We ran LDA on r2SCAN+rVV10 geometries on a substrate-free HfO2 film 5 cation layers thick, cut parallel to the (101) plane of the tetragonal P42/nmc crystal (hkl in the 3.6 × 3.6 × 5.2 Å cell setting, 3 NH3/45 Å² adsorbed on each face) (remark: not checked against measurements) and found that its parent bulk phase energy with the monoclinic (P21/c) bulk set to zero is 114.6 meV per cation. When a free-standing (001) slab of polar orthorhombic (Pca21) Hf0.5Zr0.5O2 with 6 cation layers (bulk P ∥ c, alternating Hf/Zr planes, unpassivated, faces labeled by P as cut) is calculated with r2SCAN+rVV10 (remark: not checked against measurements), the parent bulk phase energy with the monoclinic (P21/c) bulk set to zero is 39.3 meV per cation. When a substrate-free ZrO2 film 3 cation layers thick, cut parallel to the (101) plane of the tetragonal P42/nmc crystal (both surfaces with 4 × (2 F in place of one O) per 45 Å² cell each, indexed to a 3.6 Å × 3.6 Å × 5.2 Å cell) is calculated with one-shot HSE06 on r2SCAN+rVV10 orbitals and geometries (remark: not checked against measurements), the parent bulk phase energy with the monoclinic (P21/c) bulk set to zero is 96.6 meV per cation.